First-principles data

We ran r2SCAN on HSE06 geometries on Cl on C's site in 3C-SiC (space group F-43m) (3C polytype, charge +2, spin 1/2, about Td symmetry, nucleus: C with 4 Si at 1.88 to 1.89 Å, 3.27 Å from the atom with the most spin, mean of 12 alike) (remark: the cell is far too small for this state; in a test radical the isotropic part was over 25% off the all-electron value) and found that its isotropic ¹³C hyperfine coupling a is 2.86 MHz and its axial ¹³C hyperfine coupling b (A∥ = a + 2b) is -0.03 MHz.